amorphous Ga-Zn oxide (Ga:Zn = 5:1), Ga atom (bonded to 4 O; 2.33 Å from the defect) at interstitial H (charge +1; as a hydroxyl; nearest metals Ga at 2.3 Å, Zn at 2.3 Å, Ga at 2.7 Å, Ga at 3.0 Å and Ga at 3.6 Å)
functional: DFT (r2SCAN)
remark: not checked against measurements; a learned potential made the glass; without the cell's charged background, about 0.2 eV higher per unit of positive charge; with the core hole its sign may differ
Ga 1s binding energy shift in the initial-state approximation, relative to the Ga mean in the pristine film: -0.23 eV
initial-state gallium 1s core-electron binding energy minus that of the same atom without the defect: -0.13 eV

fluorinated monoclinic HfO2(-111) surface (18.3 F/nm²), C atom (bonded to 3 H, and to Hf of the surface) of intact adsorbed AlMe3, adsorption density 0.76 nm⁻²
functional: PBEsol ΔSCF on r²SCAN+rVV10 geometries
remark: not checked against measurements; the surface is metastable, as it has a lower form; partly dissociated, with a bond stretched by over 18%; at best metastable, as a reacted form is lower; a bond of the surface opens
shift in C 1s binding energy from that of C bonded to 3 H and Al in gaseous trimethylaluminum (TMA): 0.57 eV

amorphous-phase InGaZnO4, reaction In-O + NH3 → In-NH2 + H-O of one molecule with one In-O bond, one typical site: 2.14 Å bond, attacked In with 6 O neighbors, leaving O with 1 Ga and 2 In neighbors, angles to the bond 120° and 131°
functional: r²SCAN+rVV10
remark: a learned potential made the glass
calculated band gap at Γ of the host cell before the molecule is added: 1.43 eV
calculated Γ-point electronic gap of the cell in the initial state (molecule in place, not yet reacted): 1.39 eV
calculated band gap E_g at Γ for the transition structure: 1.47 eV
calculated Γ-point band gap of the product supercell: 1.52 eV

clean platinum (111) surface, ordered monolayer of the amine C12H27N (R-NH2 → RNH2*, R = dodecyl)
functional: rev-vdW-DF2
remark: this kind of calculation missed its lab check
most stable coverage by energy per molecule (among 3.75, 4.28 and 5): 3.75 molecules/nm²

bare Ir(111), ordered monolayer of the thiol C6H5F9S (R-SH → RS* + ½ H2, R = 1H,1H,2H,2H-perfluorohexyl)
functional: BEEF-vdW on rev-vdW-DF2 geometries
remark: not checked against measurements; a thicker slab probably binds a little more strongly; a small difference, which magnifies errors
reaction energy per additional molecule as coverage goes from 2.24 to 2.62 nm⁻² (negative if favourable): -2.5 eV
reaction energy per additional molecule as coverage goes from 2.62 to 3.14 nm⁻² (negative if favourable): -1.4 eV

isolated Fe atom adsorbed at the B-type ledge of Ag(111) (triangular microfacet geometry)
functional: DFT-PBEsol
E(step foot) − E(terrace): -0.765 eV

silicon (001) (clean, 2x1 reconstruction), band of the twist of GeH2 bonded to two Ge (one mode per cell) at the reacting site after the step Ge2H6(g) → Ge2H5* + H* (at neighbouring atoms of two dimers in one row (bare Si and bare Ge)), cell area 2.4 nm²
functional: r²SCAN+rVV10
remark: the product may have lower forms
portion of the band attributable to the stated motion: 74 %

H substituting for one Cu atom in the first layer of the Cu(100) surface, H off-centre in the vacancy, vacancy formation energy included
functional: RPBE on rescaled rev-vdW-DF2 geometries
remark: the same calculation in rev-vdW-DF2 missed its lab check on pure metals
E_sub(H_Cu), references ½ H2 gas and solid Cu: 0.41 eV
segregation energy E_seg with respect to the same type of site at a depth of 5.4 Å (negative if this site is favoured): -0.88 eV

amorphous SiO2 with fluorine, reconstructed, recoil ejection of SiF from the surface, COM kick to SiF along the outward normal, 3 Si-O bonds to slab, group's Si at depth 1.22 Å from topmost atom, A_cell = 1.45 nm², T = 0 K
functional: DFT (r2SCAN)
remark: a learned potential made the glass
mean Si–O anchoring bond length, pre-kick: 1.61 Å
Si–F distance inside the group before the recoil kick: 1.57 Å
sum of Bader charges over the group's atoms prior to recoil: 2.42 e
Bader partial charge on the recoil silicon atom before it is kicked: 3.25 e
average QTAIM charge of the O atoms directly bonded to it before the impulse: -1.61 e

amorphous Ga2O3, O atom (bonded to 3 Ga at 1.81 to 1.95 Å), defect-free, quenched sample 5
functional: LAK on r²SCAN geometries
remark: such values missed their lab check; a learned potential made the glass
¹⁷O QCC (C_Q): 3.73 MHz

a-GaZnO (Ga:Zn = 1:5), O atom (neighbours Zn at 2.00 Å (which has 4 O), Zn at 2.01 Å (4 O), Zn at 2.05 Å (4 O), Zn at 2.06 Å (4 O); 2.86 Å from the defect) at an O vacancy (charge +2; the missing O was bonded to 1 Ga and 3 Zn; nearest metals Zn at 2.2 Å, Zn at 2.4 Å, Zn at 2.8 Å, Ga at 2.9 Å and Ga at 3.1 Å)
functional: DFT (r2SCAN)
remark: such values missed their lab check; a learned potential made the glass; includes a lasting rearrangement of the glass
¹⁷O QCC (C_Q): -0.85 MHz
asymmetry parameter η of the electric field gradient tensor: 0.70

4H-SiC, defect pair of Si-site Ti and C-site Cl, charge-state-specific ground-state geometry
functional: hybrid DFT (HSE06)
remark: not checked against measurements
lowest principal elastic dipole moment at charge +3 and E_F = E_v (positive sign: defect expands the lattice): 1.1 eV
intermediate principal value of the force dipole tensor (elastic dipole, positive for dilation of the crystal) in the +3 charge state, E_F at the valence band top: 30.5 eV
P_max(q = +3, E_F = E_VBM), largest eigenvalue of the elastic dipole tensor (positive = expansion): 30.5 eV

diffusion of the pair of substitutional C and a vacancy on Si sites along the (103)[010] symmetric tilt grain boundary in C11b WSi2
functional: DFT (r2SCAN)
remark: not checked against measurements
segregation energy of the defect from the WSi2 lattice interior (negative = trapped at the boundary): -2.63 eV

α-Al2O3(0001) (hydroxylated, bridging OH: 15.3 nm⁻²), band of the antisymmetric Hf-O stretch of O bonded to two Al and Hf (mixed with the skeletal bend at Al bonded to six O; one mode per cell) at the reacting site before the step O-H* + (O)2HfCl2* → (O)3HfCl* + HCl (earlier: HfCl4 binds at O-H and loses Cl as HCl, then the grafted group loses Cl as HCl to another O-H), cell area 1.4 nm²
functional: r²SCAN+rVV10
remark: not checked against measurements; less sure, as it couples to atoms that were held
integrated IR absorption intensity per cell, polarised along the surface normal: 46 km/mol

pristine In0.5Ga0.5As (110) facet, surface As atom (bonded to 2 Ga and In, and to Si of the adsorbate; 0.5 Å below the adsorbate-free surface's top heavy atom) beside reacted SiCl4 (split into Cl3Si (on As) and Cl (on Ga)), adsorption density 0.69 nm⁻²
functional: HSE06 ΔSCF on r²SCAN+rVV10 geometries
remark: its lab check passed, but had no case like this; the alloy is an ordered stand-in; its calibration, in a metal, may not carry over; other products may be lower
As 3d5/2 BE (vs. E_vac of the adsorbate-free surface, one-point calibration to experiment): 46.20 eV

zinc-blende AlAs (F-43m), N on As's site next to a vacancy of As, in the lowest form on its migration path
functional: DFT (r2SCAN)
remark: not checked against measurements
ΔV_rel (q = -1, E_F = E_V): -56.2 Å³
relaxation volume ΔV_rel of the -1 charge state, Fermi energy at the conduction band edge: -53.0 Å³